harmonic transition-state theory on r²SCAN+rVV10//rev-vdW-DF2 run on Ir(CH2CHCH2)(CO)3 + H → Ir(CO)3 + CH3CHCH2 reaction with all species adsorbed on Ir(111) (remark: the same calculation in rev-vdW-DF2 missed its lab check on barriers; a bond is so stretched that an adsorbate may be little more than its pieces; a ligand is bound by another atom than usual; the saddle is only one stage's, and another may be higher; a lower path, on which other bonds change too, may exist; the barrier may be far too high, as the path may not begin at the reactant's lowest pose; DFT didn't follow the whole path) finished: log₁₀(k1/s⁻¹), forward step, per site with θ = 1 for each adsorbed reactant, T = 200 °C = -7.1, log₁₀(k1/s⁻¹), forward step, per site with θ = 1 for each adsorbed reactant, T = 300 °C = -3.2, log₁₀(k1/s⁻¹), forward step, per site with θ = 1 for each adsorbed reactant, T = 400 °C = -0.4
r²SCAN with HSE06 band edges run on ordered Hf0.5Zr0.5O2 in Cmmm, no. 65, carbon atom occupying an oxygen lattice site, Wyckoff 4g, CN = 1 (Hf) + 2 (Zr), ⟨d⟩ = 2.10 Å (remark: such peaks were too low in GaN) finished: PL band maximum ħω_max for radiative capture of a CBM electron in charge state 0 = 1.76 eV
scalar-relativistic PBE0 run on Sr–Ag pair (neutral atoms, isolated), zero of energy at infinitely separated atoms, lowest electronic state obtained (remark: not checked against measurements) finished: interatomic potential energy U(r) at r = 2.2 Å = 0.799 eV, interatomic potential energy U(r) at r = 2.4 Å = -0.277 eV, interatomic potential energy U(r) at r = 2.6 Å = -0.823 eV
transition-state theory on HSE06-D3(BJ)//r²SCAN+rVV10 run on Si0.5Ge0.5(100)-(2×1) with its dimer atoms each bearing one F, etch step (*Si)GeF3 + HF(g) → *SiH + GeF4(g) (HF breaking the last Ge-Si back bond; once the site has reacted with 2 F2), Ge site with initial d(Ge–F) = 1.70, 1.74, 1.75 Å and d(Ge–Si) = 2.38 Å, 1.22 nm² supercell (remark: r2SCAN+rVV10 missed its lab check on barriers; one random arrangement of the alloy) finished: base-10 logarithm of the forward rate per unoccupied site in s⁻¹, from the gas at 1 Torr, 25 °C = -28.7, base-10 logarithm of the forward rate per unoccupied site in s⁻¹, from the gas at 1 Torr, 250 °C = -15.2, base-10 logarithm of the forward rate per unoccupied site in s⁻¹, from the gas at 1 Torr, 600 °C = -7.9, lg(k/s⁻¹) at 25 °C, reactant already adsorbed = -22.2, lg(k/s⁻¹) at 250 °C, reactant already adsorbed = -7.3
rev-vdW-DF2 run on pristine (101) face of TiO2 in the anatase structure, ordered monolayer of the sulfonic acid C18H38O3S (R-SO3H → RSO3* + H*, R = octadecyl, H* on a surface anion), molecules packed at 5.17 per nm², 2 to a cell (remark: this kind of calculation missed its lab check; such changes were mostly too negative) finished: surface-dipole contribution to the work function change on coating (vacuum-level step, no band bending) = -0.88 eV
r²SCAN-D4//ωB97X-D3(BJ) run on gas-phase dissociation HfCl3(OEt) → HfCl3 + OEt (remark: not checked against measurements; a structure keeps a stray imaginary mode) finished: energy required to break the bond at T = 0 K = 5.18 eV
scalar-relativistic PBE0 run on H–F pair (neutral atoms, isolated), zero of energy at infinitely separated atoms, lowest electronic state obtained (remark: not checked against measurements) finished: interatomic potential energy U(r) at r = 0.05 Å = 1930.6 eV, interatomic potential energy U(r) at r = 0.07 Å = 1246.3 eV, interatomic potential energy U(r) at r = 0.1 Å = 759.8 eV, interatomic potential energy U(r) at r = 0.125 Å = 544.6 eV, interatomic potential energy U(r) at r = 0.15 Å = 406.4 eV, interatomic potential energy U(r) at r = 0.2 Å = 241.8 eV
r2SCAN run on baddeleyite-type hafnium oxide, iron diffusing interstitially, path: the lowest for long-range travel, charge +3 (remark: a change of spin could lower the barrier; a rival form or path lies close; not checked against measurements) finished: migration volume (positive if pressure raises the barrier) = 7.7 Å3
TASK run on V_N near the Si3N4/Al0.25Ga0.75N interface on the polar faces of Al0.25Ga0.75N, depth 5.3 Å in a-Si3N4 from interface 2 with the N face (000-1) of Al0.25Ga0.75N, site with 3 Si neighbours (remark: one site in one model; includes a wider rearrangement of the stack; a lower state of another sort isn't counted; the same calculation in HSE06 missed its lab check) finished: defect effective U parameter centered on charge state +1 = 2.51 eV, defect effective U parameter centered on charge state 0 = -1.40 eV
r²SCAN+rVV10 run on wurtzite GaN with Ca on 4.17% of the cation sites and Zr on 4.17% of the cation sites, stress-free, one quasi-random Ga44Ca2Zr2N48 cell (remark: not checked against measurements) finished: lattice parameter a = 3.220 Å, c-axis length = 5.204 Å
HSE06 + Boltzmann transport with a constant mean free path run on Sb1 Sn1 Ti1 in Fddd, no. 70, r2SCAN-relaxed structure, a < b < c (remark: the same calculation in r2SCAN missed its lab check; the mean Hall coefficient's sign depends on the scattering that is assumed) finished: low-field Hall coefficient R0 for H ∥ a at T = 295 K = 6.27 ×10⁻¹⁰ m³/C, ordinary low-field Hall coefficient RH for B ∥ b at 295 K (negative for electrons) = -1.05 ×10⁻¹⁰ m³/C, low-field ordinary Hall coefficient RH at 295 K for B ∥ c = 1.76 ×10⁻¹⁰ m³/C, directionally averaged low-field Hall coefficient R0 at T = 295 K = 2.33 ×10⁻¹⁰ m³/C
LAK on r²SCAN geometries run on amorphous Ga2O3, O atom (bonded to 3 Ga; 3.27 Å from the defect) at an O vacancy holding two H (charge 0; as two H on metals; the missing O was bonded to 4 Ga; nearest metals Ga at 1.8 Å, Ga at 2.1 Å, Ga at 2.2 Å, Ga at 2.3 Å and Ga at 3.2 Å) (remark: such values missed their lab check; a learned potential made the glass) finished: nuclear quadrupole coupling constant C_Q of ¹⁷O = 5.25 MHz
r2SCAN run on InGaZnO4 (space group R3m) with 6.25% Sc substitution on the In sublattice (7.7×10²⁰ cm⁻³), host crystal with unmixed Ga and Zn layers at its undoped r2SCAN lattice constants, regularly spaced neutral dopants, without spin-orbit effects (remark: the same calculation in HSE06 missed its lab check) finished: calculated dopant-induced band-gap change ΔEg between host-derived band edges = 0.072 eV
r2SCAN run on Al impurity at the Σ7 (321)[-111] symmetric tilt grain boundary of face-centered cubic Rh, 0.81 nm² per solute atom (remark: only its sign was checked against measurements; the host has moments that may be an artifact) finished: effect of solute on work of separation, per solute atom, Rice-Wang (positive = cohesion-enhancing, negative = embrittling), ground-state solute site on either fracture surface = -0.28 eV, work of separation with solute minus that without, per area (solute at the most stable site of either fracture surface) = -0.06 J m⁻²
RPBE run on 6-atom Ag cluster on the TiN(111) surface terminated with a monolayer of F substituting for the next N layer, best structure from the search, no reaction with the substrate (remark: the same calculation in r2SCAN+rVV10 missed its lab check; a larger cell may hold a lower, longer shape; an idealized termination) finished: energy released per atom when isolated adatoms aggregate into the cluster (positive if exothermic) = 1.21 eV, ΔE per atom relative to bulk metal = 0.79 eV, cohesive energy per atom of the adsorbed cluster, including its bonding to the surface, vs. free atoms (positive = bound) = 1.23 eV, energy required to break up into separate 4- and 2-atom clusters on the surface = 1.82 eV, energy required to break up into separate 3- and 3-atom clusters on the surface = 2.53 eV
r²SCAN+rVV10 run on Al4 cluster adsorbed on monolayer WSe2, most stable flat-lying geometry finished: min. d(Al–Al), intracluster = 2.61 Å, d_min to surface Se = 2.64 Å, qB(cluster) = 0.89 e, Hirshfeld net spin population N↑ − N↓ of the cluster = 0.0 μ_B, cluster adhesion energy referenced to the unrelaxed gas-phase cluster in its supported shape (positive means bound) = 1.74 eV
rev-vdW-DF2 run on reaction Ru(EtCp)2(g) + 14 (CH3)2NNH2(g) → Ru(s) + 14 CH3NCH2(g) + 14 HCN(g) + 23 H2(g) (remark: this method missed its lab check, putting depositions too far uphill) finished: E_elec(products) − E_elec(reactants) = 26.84 eV, ΔG at 200 °C with each gas at 1 bar = -5.07 eV, ΔG at 300 °C with each gas at 1 bar = -10.31 eV, ΔG at 400 °C with each gas at 1 bar = -15.62 eV
r²SCAN+rVV10 run on P on S's site beside a vacancy of S across the layer in free-standing monolayer 2H-WS2 (remark: not checked against measurements) finished: formation energy when neutral (from black P and α-S) = 5.12 eV
binary-encounter-Bethe (BEB) theory on Hartree-Fock orbitals with an ωB97M-V threshold run on gaseous CrO2HEt, name: ethylhydridodioxochromium (remark: not checked against measurements; its ionization threshold is unsure; Hartree-Fock's electronic state may differ from DFT's) finished: total cross section for ionization by electron impact at 12 eV = 0.115 Å², total cross section for ionization by electron impact at 15 eV = 0.719 Å², total cross section for ionization by electron impact at 20 eV = 2.69 Å², total cross section for ionization by electron impact at 30 eV = 6.18 Å², total cross section for ionization by electron impact at 50 eV = 9.56 Å², total cross section for ionization by electron impact at 70 eV = 10.6 Å²
PBEsol (partly with r²SCAN force constants) + T-matrix and Boltzmann transport run on alpha-Al2O3 in R-3c, Li on Al's site, charge -2, no free-carrier scattering, 1e20 defects/cm³, 300 K, relaxation-time approximation (remark: the same calculation in r2SCAN missed its lab check on dopants that give free carriers; the defect's scattering is probably a little low) finished: frequency below which phonons carry 50% of the heat = 4.4 THz, MFP at the 50% point of the phonon thermal conductivity accumulation function = 57 nm
r2SCAN run on amorphous In-Ga oxide (In:Ga = 3:1), O atom (bonded to 4 In; 2.67 Å from the defect) at interstitial H (charge -1; as H on metal; nearest metals In at 1.9 Å, In at 2.0 Å, Ga at 2.8 Å, Ga at 3.2 Å and In at 3.4 Å) (remark: such values missed their lab check; a learned potential made the glass; usually not the lowest form at this charge) finished: nuclear quadrupole coupling constant C_Q of ¹⁷O = 2.42 MHz, electric field gradient asymmetry parameter = 0.43
LC-ωPBE-D3(BJ)/SMD//B3LYP-D4 with no outer waters run on aqueous conversion of [Sn(CH3N5)(OH)(H2O)2]⁺ (distorted seesaw, singlet, ligand bound by 1 ring N, protonated at ring N) to [Sn(CH3N5)(OH)(H2O)]⁺ (trigonal pyramidal, singlet, ligand bound by 1 ring N, protonated at ring N), balanced by liquid water; ligand, in any protonation state: 5-aminotetrazolate (remark: not checked against measurements) finished: standard-state Gibbs free energy change (25 °C) = -4.4 kJ/mol
rev-vdW-DF2 run on AlF3 on the Al-terminated (110) surface of Al3Ta finished: ZPE change on adsorption = 0.01 eV, net adsorbate charge (Bader partitioning of the electron density) = -0.92 e, work function change upon adsorption at one adsorbate per 1.4 nm² = 0.51 eV, highest unscaled harmonic adsorbate frequency ω_max = 774 cm⁻¹
HSE06 run on Mg_Mo defect in a free-standing 2H-MoS2 monolayer (remark: the spin is unsure; may be a broken-symmetry spin state; such sites, shapes and spins missed their lab check) finished: total spin magnetisation (q = 0) = 0.0 μ_B, total spin magnetisation (q = -1) = 1 μ_B
ωB97M-V//ωB97X-D3(BJ) run on the gas-phase oxidative addition Rh(acac)(CO) + SiH2Cl2 → Rh(SiH2Cl)(acac)Cl(CO), acac: acetylacetonate (remark: this method missed its lab check on activation energies) finished: relative enthalpy ΔH of the singlet TS in step 2 of 2 at 298 K (separated reactants as zero) = -84.2 kJ/mol
PW6B95-D3(BJ)//ωB97X-D3(BJ) run on product complex for the gas-phase abstraction reaction TaBr5 + SiH3 → TaBr4 + SiH3Br, total electron spin 1/2 (remark: not checked against measurements; strong spin-orbit coupling is left out) finished: relative enthalpy ΔH at 298 K (isolated reactants taken as zero) = -131.0 kJ/mol
LAK on r²SCAN geometries run on reduced-density amorphous InGaZnO4 (ρ = 5.24 g cm⁻³), O atom (bonded to 2 In and 1 Zn at 1.89 to 2.09 Å), melt-quench model no. 3, without defects (remark: such values missed their lab check; a learned potential made the glass; the sign means little, as η is near 1) finished: nuclear quadrupole coupling constant C_Q of ¹⁷O = -2.95 MHz
r²SCAN+rVV10 on rescaled rev-vdW-DF2 geometries run on C in place of one Al atom in the top plane of the Al/Ru-terminated RuAl(110) surface, C relaxes off the site (remark: the same calculation in rev-vdW-DF2 missed its lab check on pure metals; the slab may have a lower magnetic state) finished: ΔE_sub for C replacing Al, with μ(C) = E(CH4, gas) − 2 E(H2, gas) and μ(Al) = E(solid Al) per atom = 3.95 eV, E_segr from a like site at 4.2 Å depth to this site (negative if exothermic) = -1.24 eV
HSE06 + Boltzmann transport with a constant mean free path run on MgRh6As4 in P-6m2, r2SCAN structure (remark: the same calculation in r2SCAN missed its lab check) finished: 295 K Hall concentration (unsigned, from the mean Hall coefficient) = 1.59 ×10²² cm⁻³, Hall mobility μH at 295 K per nanometer of mean free path = 1.61 cm2/V·s
RPBE run on diffusion of the interstitial O along the Σ3 (112)[1-10] symmetric tilt grain boundary in L12 Al3Sc (remark: not checked against measurements) finished: defect formation energy at the boundary minus that of the same defect in bulk Al3Sc = -1.04 eV
optB88-vdW//r²SCAN+rVV10 run on bare Mo(110), TaCl5 adsorbed on a full inhibitor layer of (dimethylamino)trimethylsilane (bound by SiMe3(NMe2) → SiC5H14N* + ½ H2; 2.0 per nm²), less one molecule per cell,, 1.54 nm² cell (remark: not checked against measurements) finished: adsorption energy for molecular (undissociated) adsorption, negative if favorable = -4.46 eV
ωB97M-V//ωB97X-D3(BJ) run on gas-phase electron-impact dissociative ionization e + RuFCl3 → RuCl3⁺ + F + 2e (remark: not checked against measurements; a ground state's spin is unsure) finished: thermodynamic threshold (T = 0 K) = 12.93 eV